crystal	system	functional	remark	contact hyperfine parameter for O-17 [MHz]	¹⁷O hyperfine principal value (smallest in magnitude) [MHz]	¹⁷O hyperfine coupling Ayy (intermediate-magnitude principal value) [MHz]	principal ¹⁷O HFCC (largest in magnitude) [MHz]
non-crystalline InGaZnO4	O atom (neighbours Ga at 1.89 Å (which has 4 O), In at 2.07 Å (5 O), In at 2.14 Å (4 O); 2.32 Å from the defect) at an O vacancy (charge +1; the missing O was bonded to 3 In and 1 Zn; nearest metals Zn at 1.8 Å, In at 2.0 Å, In at 2.3 Å, In at 2.5 Å and Ga at 3.6 Å)	LAK on r2SCAN geometries	not checked against measurements; a learned potential made the glass; this form is never the stable one in HSE06	-70.0	-57.0	-57.0	-97.0
amorphous phase of In-Ga-Zn-O with 1:3:2 cation stoichiometry	O atom (neighbours Ga at 1.86 Å (which has 4 O), Zn at 1.94 Å (4 O), Zn at 1.94 Å (4 O), In at 2.40 Å (4 O); 3.21 Å from the defect) at an O vacancy holding one H (charge 0; as H on metal; the missing O was bonded to 2 In and 1 Ga; nearest metals In at 1.7 Å, In at 2.0 Å, Ga at 2.2 Å, Zn at 3.4 Å and Zn at 3.5 Å)	LAK on r2SCAN geometries	not checked against measurements; a learned potential made the glass; this form is never the stable one in HSE06	-65.6	-55.3	-55.4	-86.0
amorphous phase of In-Ga-Zn-O with 1:3:6 cation stoichiometry	O atom (neighbours Zn at 1.86 Å (which has 4 O), Zn at 1.89 Å (3 O), Zn at 1.90 Å (4 O); 2.72 Å from the defect) at an O vacancy holding one H (charge 0; as H on metal; the missing O was bonded to 4 Zn; nearest metals Zn at 2.0 Å, Zn at 2.0 Å, Zn at 2.0 Å, Zn at 2.2 Å and Zn at 3.2 Å)	LAK on r2SCAN geometries	not checked against measurements; a learned potential made the glass; it may ionize in a larger cell; this form is never the stable one in HSE06	-37.4	-28.9	-29.2	-54.1
amorphous indium-gallium oxide (1:5 In:Ga)	O atom (neighbours Ga at 1.86 Å (which has 4 O), In at 2.12 Å (5 O), In at 2.28 Å (6 O), In at 2.56 Å (6 O); 2.75 Å from the defect) at an O vacancy (charge +1; the missing O was bonded to 2 In and 2 Ga; nearest metals Ga at 2.1 Å, In at 2.2 Å, In at 2.2 Å, Ga at 2.6 Å and Ga at 3.1 Å)	DFT-r2SCAN	not checked against measurements; a learned potential made the glass; this form is never the stable one in HSE06	-81.9	-74.0	-74.2	-97.5